tetragonal sodium vanadium nickel arsenide NaVNiAs₂ [I4̄m2]; PBEsol; density 5.327 g/cm³; mean distance to the nearest neighbour 2.532 Å; lattice constant a 3.830 Å; lattice constant c 12.01 Å; mean distance from the Na site to its 20 nearest neighbours 3.446 Å
rhombohedral Mg₂Zn₃STe₄ [R3m]; PBEsol; calculated smallest direct gap 0.637 eV
tetragonal AuLiCuPSe₄ [I4̄]; r2SCAN; density 5.733 g/cm³; mean distance to the nearest neighbour 2.350 Å; lattice constant a 5.766 Å; lattice constant c 10.70 Å; mean distance from Cu to its 4 nearest neighbours 2.392 Å; mean distance from Li to its 4 nearest neighbours 2.508 Å
orthorhombic vanadium niobium carbide VNb₂C₂ [Immm]; r2SCAN; formation energy -0.6 eV/atom
trigonal cesium lutetium cadmium bromide CsLuCdBr₆ [P312]; PBEsol; formation energy -1.7 eV/atom
calcite (calcium carbonate), at a pressure of 7.5 GPa; HSE06; calculated band gap 7.2 eV
VAg4 [Fmmm]; r2SCAN; lattice constant a 3.942 Å; lattice constant b 3.937 Å; lattice constant c 21.14 Å; density 9.767 g/cm³; mean distance to the nearest neighbour 2.786 Å; mean distance from Ag to its 12 nearest neighbours 2.865 Å
tetragonal Hf-Pt-Ni compound HfPtNi₂ [P4/mmm]; SevenNet-0 (machine-learned potential); lowest optical phonon at the zone centre (negative if imaginary) 81.34 cm⁻¹
Mn3InC [Pm-3m]; r2SCAN; magnetic moment 2.0 μB/atom
monoclinic cesium copper sulfide CsCu₃S₂ [C2/m]; r²SCAN0; calculated band gap 2.7 eV
cubic sodium calcium cadmium antimonide NaCaCdSb [F4̄3m]; HSE06; calculated band gap 0.3 eV
TaNiCo4 [F-43m]; WC; magnetic moment 0.7 μB/atom